Simulation summary

ZrAgAl (P$\bar{6}$m2) by GGA-PBEsol => energy of formation -0.34 eV/atom